DFT results

trigonal Ga₂InNi₆Mn₃ (space group P3̄m1, trigonal) was studied in DFT-r2SCAN, where its density of electronic states g(E) within roughly 0.4 eV on either side of the Fermi level equals 0.567 states/eV per atom, its spin polarisation in the vicinity of the Fermi level equals -37.66 % and its largest on-site spin moment equals 3.746 Bohr magnetons.

Within DFT-r2SCAN, an isolated sheet of BiCaS₂F is found to have an a of 3.934 Å and a thickness between the outermost atoms of 10.78 Å.

A neutral In vacancy in chalcopyrite CuInSe2 (space group I-42d) (32-atom cell, from the pure elements) was studied in MACE-MPA-0 (machine-learned potential), where its defect formation energy equals 2.0 eV.

Within DFT-r2SCAN, substitutional Al on the Si site (Al_Si) in hexagonal Mo₂Zr₂C₃Si (space group P6₃mc, hexagonal) (with 16.7% aluminum) is found to have a density of electronic states g(E) within roughly 0.4 eV on either side of the Fermi level of 0.341 states/eV per atom.

Within DFT (LDA), monoclinic MoSnS₄ (space group Cm, monoclinic) is found to have an E_f of -0.6 eV per atom.

Within rigid-ion Morse (force field), Sr2ZrSnO6 (space group I4/m) is found to have a frequency of the lowest Γ-point optical mode (negative values denote imaginary frequencies) of -45.33 cm⁻¹.

tetragonal Li₂AgNaSe₂ (space group P4̄m2, tetragonal) was studied in PET-OMat-S (machine-learned potential), where its bulk modulus equals 35 GPa.

Within DFT-r2SCAN, substitutional Al on the Zn site (Al_Zn) in cubic ordered Mg₀.₇₅Zn₀.₂₅S (space group Pm3̄m, cubic) (1 out of 4) (remark: doubtful: it includes the strain energy of another functional's geometry) is found to have a ΔE_sub of -0.6 eV.